Calculated properties

Crystal  Space group  Theory  Result  experiment
MgInP$_8$  P$\bar{1}$  DFT (r2SCAN)  crystallographic density D$_x$ 3.21 g/cm3; formation energy with respect to competing phases 70 meV/atom; atomization energy per atom 3.32 eV per atom; total density of states (TDOS) at E$_F$ 0.32 per eV per atom  -
BaNbVO$_6$  Pc  DFT (r2SCAN)  crystallographic density D$_x$ 5.14 g/cm3; atomization energy per atom 6.30 eV per atom  -
BiPaO$_4$  R$\bar{3}$m  DFT (r2SCAN)  crystallographic density D$_x$ 10.12 g/cm3; formation energy with respect to competing phases -55 meV/atom; atomization energy per atom 6.18 eV per atom  -
YPd$_2$Ga  Fm$\bar{3}$m  DFT (r2SCAN)  crystallographic density D$_x$ 8.66 g/cm3; atomization energy per atom 4.60 eV per atom; total density of states (TDOS) at E$_F$ 0.478 per eV per atom  -
Mo$_2$CuBe$_3$  R$\bar{3}$m  DFT (r2SCAN)  crystallographic density D$_x$ 7.17 g/cm3; formation energy with respect to competing phases 29 meV/atom; atomization energy per atom 4.65 eV per atom; total density of states (TDOS) at E$_F$ 0.42 per eV per atom  -
Sr$_4$Zr$_3$(CN$_2$)$_{10}$  Pc  DFT (r2SCAN)  crystallographic density D$_x$ 2.74 g/cm3; formation energy with respect to competing phases 27 meV/atom; atomization energy per atom 6.07 eV per atom  -
RbNaSO$_3$  P$\bar{3}$m1  r2SCAN+rVV10  crystallographic density D$_x$ 3.41 g/cm3; formation energy with respect to competing phases 93 meV/atom; atomization energy per atom 4.14 eV per atom  -
Pd$_2$Al  Pnma  rev-vdW-DF2  crystallographic density D$_x$ 9.18 g/cm3; formation energy with respect to competing phases -29 meV/atom; total density of states (TDOS) at E$_F$ 0.41 per eV per atom  density = 9.339 g/cm³ (X-ray)